At the r2SCAN meta-GGA level, an In atom (neighbours O at 2.06, 2.18, 2.25 and 2.32 Å; H at 1.72 Å; nearest metal Zn at 3.11 Å; 1.72 Å from the defect) at interstitial H (charge -1; as H on metal; nearest metals In at 1.7 Å, Zn at 3.2 Å, Ga at 3.4 Å, Ga at 3.7 Å and Zn at 3.8 Å) in InGaZnO4 in a low-density amorphous state at 4.75 g/cm³ (remark: such values missed their lab check, which had only other elements; a learned potential made the glass; usually not the lowest form at this charge) shows a quadrupole coupling C_Q of ¹¹⁵In of -473 MHz and a field-gradient asymmetry η of 0.46.